DFT results

* Cu (Fm-3m), decohesion at a (111) layer of lithium atoms substituting for copper, 4.52 Li per nm² or 1 per 4 primitive cells of the plane, neutral cell, cut between atomic planes 2.06 Å apart: DFT-r2SCAN traction (at a rigid opening of 0.25 Å) 16.9 GPa, traction (at a rigid opening of 0.45 Å) 20.4 GPa, traction (at a rigid opening of 0.52 Å) 20.6 GPa, traction (at a rigid opening of 0.65 Å) 20.0 GPa, traction (at a rigid opening of 0.9 Å) 17.1 GPa, traction (at a rigid opening of 1.4 Å) 10.3 GPa
* Si (Fd-3m), decohesion at a (111) layer of sulfur atoms substituting for silicon, 1.95 S per nm² or 1 per 4 primitive cells of the plane, neutral cell, cut between atomic planes 2.36 Å apart: DFT-r2SCAN traction (at a rigid opening of 0.25 Å) 18.4 GPa, traction (at a rigid opening of 0.45 Å) 22.5 GPa, traction (at a rigid opening of 0.54 Å) 22.8 GPa, traction (at a rigid opening of 0.65 Å) 22.4 GPa, traction (at a rigid opening of 0.9 Å) 19.7 GPa, traction (at a rigid opening of 1.4 Å) 11.5 GPa
* TiN (Fm-3m), cleavage on the (110) plane, cut between atomic planes 1.50 Å apart, with Ti and N outermost on both sides: DFT-r2SCAN (remark: r2SCAN probably overstates the clean faces' magnetism) traction (at a rigid opening of 1.05 Å) 34.4 GPa, traction (at a rigid opening of 1.4 Å) 22.9 GPa, traction (at a rigid opening of 1.9 Å) 10.5 GPa, traction (at a rigid opening of 2.6 Å) 4.15 GPa, traction (at a rigid opening of 3.6 Å) 1.25 GPa